PBEsol gives lattice diffusion of Y in fcc Ir (remark: the same calculation in r2SCAN missed its lab check) a migration energy of the Y–vacancy pair on Ir sites of 2.62 eV.